Calculated properties

formula	symmetry	method	remark	magnetic moment per atom [Bohr magnetons per atom]
tetragonal Pd$_2$HoB$_2$C	#139	r²SCAN	4f moments left out	0.0
rhombohedral Al$_2$WC$_2$O	#160	r²SCAN	-	0.0
orthorhombic AlSiCN	#31	r2SCAN+rVV10	-	0.0
orthorhombic Al$_{10}$Ag$_3$Na$_4$Si$_4$	#65	r²SCAN	-	0.0
orthorhombic InIr$_2$P	#59	r²SCAN	-	0.0
hexagonal MoVSc$_2$C$_4$	#187	r²SCAN	the magnetic order is undecided	0.0
monoclinic Ga$_2$BeGeN$_4$	#7	r²SCAN	-	0.0
Sr2VWO6	P4/mmm	r²SCAN	-	0.0